Compound & Space group & System & Functional & Remark & Mean density of states in a window of roughly ±0.4 eV centred on E$_F$ [states/eV per atom] \\
\hline
Y2Co3Ge & R-3m & neutral C interstitial, 24-atom cell & r2SCAN meta-GGA & doubtful: the cells may be in different spin or electronic states, so their differences needn't come from the stated change & 0.699 \\
MoTi2Al3 & Pm & - & r2SCAN meta-GGA & - & 0.691 \\
L12 Rh$_3$Ti & - & yttrium substituting for titanium, 25% Y substitution & r2SCAN meta-GGA & - & 0.864 \\
Sc3PtZn3Si2 & P31m & neutral Xe interstitial, 27-atom cell & optB88-vdW & - & 0.390 \\
AlRhMo$_2$ & P4/mmm & - & DFT (PBEsol) & - & 0.751 \\
NbTa$_2$Hf$_3$C$_6$ & P3m1 & scandium substituting for hafnium (site 2 of 3), 1 out of 9 & r²SCAN+SOC & - & 0.238 \\
Ti2In5 & P4/mbm & Sn substituting for Ti, 1 in 8 & GAM & - & 0.638 \\
ordered Ta$_2$W$_{2.5}$Mo$_{0.5}$ & P4/mmm & - & r²SCAN+SOC & - & 0.587 \\